[WC] defect chalcopyrite mercury gallium selenide, (110)-plane biaxial strain: -1%: directional harmonic mean hole mass ⟨1/m_h*⟩⁻¹ = 0.245 m_0
[DFT-PBE] Rb₂Na₂Se₃S₃ (Cm): directional harmonic mean hole mass ⟨1/m_h*⟩⁻¹ = 1.826 m_0
[DFT-PBE] Al₂SiO₅ (Pnnm), (001)-plane biaxial strain: -0.75%: directional harmonic mean hole mass ⟨1/m_h*⟩⁻¹ = 3.209 m_0, strain-induced change in total energy = 1.191 meV per atom, ⟨σ_∥⟩ (tension positive) = -2.000 GPa
[DFT-PBEsol] SnSiO4 (P21): directional harmonic mean hole mass ⟨1/m_h*⟩⁻¹ = 4.629 m_0
[DFT-PBEsol] InGa3O6 (Cm), at 6 GPa (remark: doubtful): directional harmonic mean hole mass ⟨1/m_h*⟩⁻¹ = 0.854 m_0
[DFT-PBEsol] K₅SnAs₃ (potassium tin arsenide) (P2₁/c), (001) biaxial strain, ε_∥ = +1%, ε_⊥ = 0 (remark: doubtful): directional harmonic mean hole mass ⟨1/m_h*⟩⁻¹ = 0.374 m_0
[DFT (LDA)] Ga4TeSe2S (P3m1): directional harmonic mean hole mass ⟨1/m_h*⟩⁻¹ = 0.263 m_0
[mBJ] Y₂Se₂Te (I-4m2): directional harmonic mean hole mass ⟨1/m_h*⟩⁻¹ = 1.154 m_0
[DFT (r2SCAN)] Hf2ZrSiO8 (I-4m2): directional harmonic mean hole mass ⟨1/m_h*⟩⁻¹ = 2.820 m_0
[DFT-PBEsol] Cd3ZnTe2Se2 (Cmm2), +1% biaxial strain in the (010) plane, other dimensions held: directional harmonic mean hole mass ⟨1/m_h*⟩⁻¹ = 0.096 m_0
[DFT-PBE] MgZnGa4O8 (F-43m) (remark: doubtful): directional harmonic mean hole mass ⟨1/m_h*⟩⁻¹ = 2.381 m_0
[DFT-PBEsol] Mg₂SnSiO₆ (R3) (remark: doubtful): directional harmonic mean hole mass ⟨1/m_h*⟩⁻¹ = 2.054 m_0